Calculated properties

With GGA-PBE, we obtain for CdPbSeTe in P3m1 a mean electron mass of 0.17 electron masses.
With GGA-PBE, we obtain for tetragonal Ge₂SnTiO₆ in P4mm a mean electron mass of 0.48 electron masses.
Calculations on LiInTe2 in I-42d (on the lattice of LiGaTe2) with GGA-PBEsol yield a mean electron mass of 0.42 electron masses.
With DFT-LDA, we obtain for cubic titanium orthosilicate in F4̄3m (remark: doubtful) a mean electron mass of 3.23 electron masses.
With WC, we obtain for rhombohedral ordered In₁.₅Al₀.₅O₃ in R3 a mean electron mass of 0.18 electron masses.
With GGA-PBEsol, we obtain for trigonal WMo₂S₆ in P3m1 (-2% strain applied along the [112̄0] axis) (remark: doubtful) a mean electron mass of 0.57 electron masses.
With GGA-PBEsol, we obtain for β-GaAlO₃ ([001]–[010] shear strain: +6.75%) a mean electron mass of 0.32 electron masses.
Calculations on tetragonal cesium lead iodide in I4/mcm (ε = +3.6% along [100], all other strain components zero) with rSCAN yield a mean electron mass of 0.19 electron masses.
Calculations on Zn3InScO6 in R3m with SCAN yield a mean electron mass of 0.30 electron masses.
With SCAN, we obtain for hexagonal ordered ScGa₀.₅Al₀.₅O₃ in P6̄m2 (-1.5% strain applied along the [11̄00] axis) a mean electron mass of 0.58 electron masses.
Calculations on monoclinic ordered Mg₀.₃₇₅Zn₀.₆₂₅S₀.₅Se₀.₅ in Pm (ε = +1.5% along [010], all other strain components zero) with GGA-PBEsol yield a mean electron mass of 0.15 electron masses.
With GGA-PBE, we obtain for tetragonal Sr₂HfSnO₆ in P4/m (+1.6% strain applied along the [100] axis) (remark: doubtful) a mean electron mass of 0.37 electron masses.
Calculations on Hf3ZrSe8 in Pmm2 with revPBE (remark: doubtful: the gap is so narrow that the bands may be inverted) yield a mean electron mass of 0.45 electron masses.
With DFT-LDA, we obtain for tetragonal ordered Rb₀.₅Na₀.₅PbCl₃ in P4/mmm a mean electron mass of 0.60 electron masses.
With LAK, we obtain for trigonal PbCdSe₂ in P3m1 (under an applied pressure of 2 GPa) a mean electron mass of 0.38 electron masses.
With rev-vdW-DF2, we obtain for Mo4SeTe7 in Pm (-0.8% biaxial strain in the (001) plane) (remark: doubtful) a mean electron mass of 0.49 electron masses.
Calculations on tetragonal scandium tantalate in P4̄m2 (keeping the YTaO₄ lattice) with GGA-PBE (remark: doubtful) yield a mean electron mass of 0.70 electron masses.
With GGA-PBE, we obtain for orthorhombic Sc₂PbZrO₆ in Pmn2₁ a mean electron mass of 4.87 electron masses.
Calculations on monoclinic TiWO₅ in Pm with GGA-PBEsol yield a mean electron mass of 0.67 electron masses.
With r²SCAN, we obtain for rhombohedral Mg₄Cd₃O₇ in R3̄m (keeping the Mg₄Zn₃O₇ lattice) a mean electron mass of 0.35 electron masses.
With r2SCAN+rVV10, we obtain for orthorhombic As₃N₅ in Imm2 ((100) plane strained biaxially by -1.2%) a mean electron mass of 0.25 electron masses.
With DFT-LDA, we obtain for monoclinic SnZnO₂ in Cm a mean electron mass of 0.22 electron masses.
With revTPSS, we obtain for NaBiZr2O6 in P4mm a mean electron mass of 0.97 electron masses.
With GGA-PBE, we obtain for corundum-type indium oxide in R3̄c (biaxially strained by +3% in the (0001) plane, cell otherwise fixed) a mean electron mass of 0.12 electron masses. As measured, unstrained In2O3 (Ia-3) has an electron mass of 0.3 m_e (density-of-states).
With PBE+D3(BJ), we obtain for trigonal Hf₃S₄Se₂ in P3̄m1 a mean electron mass of 0.53 electron masses.
With GGA-PBE, we obtain for a two-dimensional structure of molybdenum ditelluride (strained -0.5% along both in-plane axes) a mean electron mass of 0.58 electron masses.
Calculations on orthorhombic lead zirconate in Amm2 (ε = +2% along [010], all other strain components zero) with GGA-PBEsol yield a mean electron mass of 0.34 electron masses.
Calculations on lonsdaleite (carbon) ((0001) plane strained biaxially by +1.6%) with revPBE+D3(BJ) yield a mean electron mass of 0.36 electron masses. When unstrained C (diamond, Fd-3m) is measured, the electron mass is 0.386 m_e (single crystal, conductivity, time-resolved cyclotron resonance).
With r²SCAN, we obtain for rhombohedral barium hexafluorostannate in R3̄ a mean electron mass of 0.78 electron masses.
Calculations on LuYAl2O6 in Imm2 with AM05 yield a mean electron mass of 0.78 electron masses.
Calculations on MgHgIn4S8 in F-43m with DFT-LDA yield a mean electron mass of 0.08 electron masses.
Calculations on rhombohedral ordered Mg₀.₅Zn₀.₅O in R3̄m ((0001) plane strained biaxially by +0.75%) with GGA-PBEsol yield a mean electron mass of 0.26 electron masses.